{"compound": "2H-NbSe2", "space_group": "P63/mmc", "system": "-1% uniaxial strain along [11-20]", "method": "LDA", "theoretical band gap E_g [eV]": 0.00, "lab value": "unstrained NbSe2 (2H, P63/mmc): band gap 0 eV (a metal, no gap)"}
{"compound": "NiRh2Al3", "space_group": "P-3m1", "method": "optB88-vdW", "theoretical band gap E_g [eV]": 0.00}